Calculated properties

## Ga8Te5Se3 (Pm, #6), Pm ordering, 53% unlike pairs
r2SCAN+D3(BJ) results
E_rel (reference: Pm ordering, 36% unlike pairs): -6.862 meV/atom